First-principles data

A surface Si atom (bonded to 3 C, and to O of the adsorbate; 0.1 Å below the adsorbate-free surface's top heavy atom) beside intact adsorbed acetylacetone (enol) on bare 4H-SiC(11-20) (coverage 0.93 per nm²) was studied in PBEsol ΔSCF on r2SCAN+rVV10 geometries (remark: at best metastable, as a reacted form is lower), where its Si 2p3/2 binding energy (referenced to the vacuum level of the adsorbate-free surface, calibrated to one measured line) equals 105.52 eV and its Si 2p3/2 CLS relative to the substrate component equals -0.05 eV.